At the DFT (r2SCAN) level, a LiBa3Ru2O9(001) slab (Cmcm) (terminated by Li over BaO3) shows a WF of 3.87 eV.
At the DFT (r2SCAN) level, the (0001) surface of Ba4Ir2O9 (P-3m1) (ending in BaO3 over Ir) shows a WF of 3.84 eV.
According to DFT (r2SCAN), the (010) surface of YNiGe2 (Cmcm) (ending in Ge over Y) has a WF of 4.79 eV.
According to DFT (r2SCAN), a cubic Laves phase HfCr2(110) slab (terminated by half a layer of Cr over HfCr) has a WF of 3.88 eV.
At the DFT (r2SCAN) level, a Nb5Bi(110) slab (Cmmm) (terminated by Nb over Nb, Nb, Nb and Nb) shows a WF of 3.99 eV.
According to DFT (r2SCAN), an ordered Ba0.5Sr0.5Mg(100) slab (Fm-3m) (terminated by half a layer of Mg over BaSr) has a WF of 3.07 eV.
At the DFT (r2SCAN) level, the (101) surface of Hf2NbSb (P4/mmm) (ending in Hf over Sb) shows a WF of 3.30 eV.
At the DFT (r2SCAN) level, the (010) surface plane of naldrettite (Pd2Sb) (terminated by Sb over Pd and Pd) shows a WF of 4.73 eV.
According to r2SCAN+rVV10, the (010) surface of Sr2BiGeS5 (Cmc21) (ending in S over Bi) has a WF of 3.86 eV.
At the DFT (r2SCAN) level, a Sc4ZrO(001) slab (C2/c) (terminated by half a layer of Zr over Sc) shows a WF of 3.07 eV.
At the DFT (r2SCAN) level, the (011) surface of SbO(AsO4) (P212121) (ending in O over O, As and O) shows a WF of 8.35 eV.
According to DFT (r2SCAN), a BaIrGe3(101) slab (I4mm) (terminated by half a layer of Ba over Ge and Ge) has a WF of 2.46 eV.
At the DFT (r2SCAN) level, the (010) surface of Zr2CO (C2/c) (ending in O (out of Zr2CO) over Zr2C (out of Zr2CO) and Zr2CO) shows a WF of 4.28 eV.
According to DFT (r2SCAN), the (0001) surface of Y9Al3O2 (P-3m1) (ending in Y3Al over O) has a WF of 3.53 eV.
According to DFT (r2SCAN), the (001) surface of La2PdPt (Amm2) (ending in La over Pd) has a WF of 2.56 eV.
At the DFT (r2SCAN) level, a Zr2Au2In(100) slab (P4/mbm) (terminated by half a layer of In over Au) shows a WF of 4.54 eV.
According to DFT (r2SCAN), a NiGa5(110) slab (I4/mcm) (terminated by Ga over NiGa) has a WF of 4.11 eV.
At the DFT (r2SCAN) level, a TbPt4In(100) slab (F-43m) (terminated by half a layer of Tb over 2 Pt) shows a WF of 3.71 eV.
According to DFT (r2SCAN), a MnBe2(10-10) slab (P63/mmc) (terminated by half a layer of Be over 2 Be and Mn2Be) has a WF of 4.83 eV.
According to DFT (r2SCAN), a MnCo4Ge6(001) slab (I-42m) (terminated by 2 Ge over 2 Co) has a WF of 5.08 eV.
At the DFT (r2SCAN) level, a Ba3Nb16O23(110) slab (Cmmm) (terminated by O over NbO) shows a WF of 4.10 eV.
According to DFT (r2SCAN), a HoMgIn(10-10) slab (P-62m) (terminated by Mg over HoMgIn) has a WF of 3.48 eV.
At the DFT (r2SCAN) level, a TiRhIrZn(111) slab (F-43m) (terminated by half a layer of Rh over Ti) shows a WF of 4.04 eV.
At the DFT (r2SCAN) level, a cubic Laves phase TaCr2(100) slab (terminated by 2 Cr over Ta) shows a WF of 4.05 eV.